DFT results

HSE06 gives a Si dangling bond (backed by three Si, a centre of the Pb family) near the interface of SiO2 on Si(001), model 3 (0.9 Å into the Si from interface 1, total charge +1, reaction: Si-F → bare Si + F in a nearby bond) (remark: one path at one site in one model; not checked against measurements) a FS energy w.r.t. neutral passivated site + h⁺ at E_VBM(Si) of 1.57 eV.